First-principles data

rhombohedral Hf6InN (hafnium indium nitride) (space group R-3, #148), (11-20)-oriented surface, 4.2 Å slab by r2SCAN+SOC → N(E) within ~0.2 eV of E_F 0.947 states/eV per atom
tetragonal Ba2CuN2 (barium copper nitride) (space group I4/mmm, #139), (100)-oriented surface, 8.0 Å slab by TASK → N(E) within ~0.2 eV of E_F 0.805 states/eV per atom
Ta5WRu4 (space group P4/mmm), (110) surface, 9.0 Å film by DFT-PBEsol → N(E) within ~0.2 eV of E_F 0.695 states/eV per atom
rhombohedral PtAgCu5Al intermetallic (space group R3m, #160) by MS-B86bl → N(E) within ~0.2 eV of E_F 0.354 states/eV per atom
tetragonal ZrTaRu intermetallic (space group I4mm, #107), (100)-oriented surface, 11.1 Å slab by DFT-PBEsol → N(E) within ~0.2 eV of E_F 0.748 states/eV per atom
TaNbCrFe (space group P4mm) by DFT-HSE06 → N(E) within ~0.2 eV of E_F 0.531 states/eV per atom, degree of spin polarisation around E_F 5.11 %, largest on-site spin moment 2.368 μ_B
Ti3Ga (space group Pm-3m) by WC → N(E) within ~0.2 eV of E_F 0.975 states/eV per atom
orthorhombic BaAg2InSn intermetallic (space group Imm2, #44), (100)-oriented surface, 9.4 Å slab by SG4 → N(E) within ~0.2 eV of E_F 0.366 states/eV per atom
Zr4N5 (space group C2/m), (001) surface, 20.4 Å film by DFT-HSE06 → N(E) within ~0.2 eV of E_F 0.165 states/eV per atom
cubic CoFe intermetallic (space group Pm-3m, #221) by DFT (LDA) → N(E) within ~0.2 eV of E_F 0.886 states/eV per atom, Fermi velocity averaged over the Fermi surface 3.054 10⁵ m/s, degree of spin polarisation around E_F -71.19 %, largest on-site spin moment 2.604 μ_B, magneto-crystalline anisotropy energy per atom (positive values indicate an easy axis) 0.000 meV/atom, magnetocrystalline anisotropy energy density (positive for an easy axis) 0.000 MJ/m³ [experiment: ordered moment 3 μB (B2, for Fe, ordered alloy, approximate value, polarised neutron diffraction); Fe0.5Co0.5 (alloy): magnetic anisotropy constant -0.0068 MJ/m³ (293 K, K1; composition in %)]
tetragonal BaZn2AlGe (barium zinc aluminum germanide) (space group I4mm, #107), (100)-oriented surface, 13.3 Å slab by DFT (LDA) → N(E) within ~0.2 eV of E_F 0.369 states/eV per atom
cubic HfMnIr2 intermetallic (space group Fm-3m, #225) by DFT-r2SCAN → N(E) within ~0.2 eV of E_F 0.228 states/eV per atom, Fermi velocity averaged over the Fermi surface 4.481 10⁵ m/s, degree of spin polarisation around E_F 74.34 %, largest on-site spin moment 4.158 μ_B
trigonal ordered CaCu2Si0.5Ge0.5(10-10) surface (space group P-3m1, #164), 10.6 Å slab by optB88-vdW (remark: doubtful) → N(E) within ~0.2 eV of E_F 0.447 states/eV per atom
monoclinic Ta2Te3 (tantalum telluride) (space group P2_1/m, #11), 2D sheet, 1-layer slab by DFT (LDA) (remark: doubtful) → N(E) within ~0.2 eV of E_F 0.309 states/eV per atom
V2AlC (vanadium aluminum carbide), (11-20)-cut slab, slab thickness of about 7 Å, surface indexed in the ordered cell by optPBE-vdW → N(E) within ~0.2 eV of E_F 0.749 states/eV per atom
tetragonal Mg2LaInSi (magnesium lanthanum indium silicide) (space group I4mm, #107), (100)-oriented surface, 8.8 Å slab by DFT-HSE06 → N(E) within ~0.2 eV of E_F 0.438 states/eV per atom
tetragonal Ag8Sb (silver antimonide) (space group I4/mmm, #139), (100)-oriented surface, 8.7 Å slab by DFT-PBEsol → N(E) within ~0.2 eV of E_F 0.245 states/eV per atom
tetragonal Mg2Rh2Al intermetallic (space group P4/mbm, #127) by DFT-HSE06 → N(E) within ~0.2 eV of E_F 0.196 states/eV per atom
Y3Te2Se (space group I4/mmm), (100) surface, 8.4 Å film by r2SCAN+SOC → N(E) within ~0.2 eV of E_F 0.678 states/eV per atom
CaAu2Al (space group Pnma), (100) surface, 11.2 Å film by DFT-r2SCAN → N(E) within ~0.2 eV of E_F 0.450 states/eV per atom
cubic Li2CdSb (lithium cadmium antimonide) (space group Fm-3m, #225), (110)-oriented surface, 9.5 Å slab by DFT (LDA) → N(E) within ~0.2 eV of E_F 0.325 states/eV per atom
tetragonal Mg2Au3Bi intermetallic (space group P4/mmm, #123), (110)-oriented surface, 7.1 Å slab by DFT-PBEsol (remark: doubtful) → N(E) within ~0.2 eV of E_F 0.389 states/eV per atom
MoCr8 intermetallic, (101)-cut slab, ~8 Å thick ({310} of the parent cubic lattice), outermost Cr replaced by V by DFT-PBEsol → N(E) within ~0.2 eV of E_F 0.899 states/eV per atom
monoclinic CaMg3Zn intermetallic (space group P2_1/m, #11), (001)-oriented surface, 7.8 Å slab by HSEsol (remark: doubtful) → N(E) within ~0.2 eV of E_F 0.418 states/eV per atom
tetragonal Nb5W3 intermetallic (space group P4/mmm, #123) by MS-B86bl → N(E) within ~0.2 eV of E_F 0.851 states/eV per atom
D011 NiAl3(001) surface, 12.0 Å slab by BEEF-vdW → N(E) within ~0.2 eV of E_F 0.325 states/eV per atom
PdCuSn (space group I4/mmm), (001) surface, 20.3 Å film by HSEsol (remark: doubtful) → N(E) within ~0.2 eV of E_F 0.349 states/eV per atom
rhombohedral Pd3S2 (palladium sulfide) (space group R32, #155), (10-11)-oriented surface, 4.4 Å slab by DFT-HSE06 → N(E) within ~0.2 eV of E_F 0.298 states/eV per atom
trigonal LaAu2ZnAl2 intermetallic (space group P-3m1, #164), (11-20)-oriented surface, 8.8 Å slab by DFT (LDA) (remark: doubtful) → N(E) within ~0.2 eV of E_F 0.607 states/eV per atom
La2Pd6Al (space group P-3m1) by HSE12s → N(E) within ~0.2 eV of E_F 0.248 states/eV per atom
hexagonal Sr6RhSb2 (strontium rhodium antimonide) (space group P-62m, #189), (10-10)-oriented surface, 22.5 Å slab by HSE03 → N(E) within ~0.2 eV of E_F 0.528 states/eV per atom
orthorhombic MnFeB3 (manganese iron boride) (space group Cmcm, #63) by DFT-PBEsol → N(E) within ~0.2 eV of E_F 0.537 states/eV per atom, degree of spin polarisation around E_F -25.77 %, polycrystalline shear modulus in the Voigt-Reuss-Hill approximation 177.2 GPa, Hill-averaged Young's modulus 441.5 GPa, largest on-site spin moment 1.566 μ_B, Poisson's ratio (Hill) 0.246